Al3 Ga2 N4 P1 (I-4m2, No. 119) / HSE06 / theoretical widest band gap in the vicinity of the Fermi level 0.714 eV / theoretical E_LUMO − E_HOMO 0.714 eV
Bi3 Mg4 (I-43d, No. 220), neutral Bi monovacancy (V_Bi), Bi-rich limit, 28-atom supercell / PBEsol / defect formation energy 0.49 eV
Al3 Cu1 Ni1 Pt1 (P3m1, No. 156) / r2SCAN+SOC / DOS within ~0.4 eV of E_F 0.258 states/eV per atom
MgVO3 (Cmcm), (110) surface, 18.6 Å film / r2SCAN / valence band maximum below the vacuum level 4.47 eV